compound  symmetry  functional  result
Lu₂ScF₉  #148  PET-MAD-S 1.6 (machine-learned potential)  compression modulus 91 GPa
Sc₂GaN₃  #10  PBEsol  GH 139.3 GPa; E_VRH 342.3 GPa; Voigt-Reuss-Hill Poisson ratio ν_VRH 0.229; polycrystalline longitudinal elastic wave velocity vl 8.713 km s⁻¹; S-wave velocity of the polycrystalline material 5.168 km s⁻¹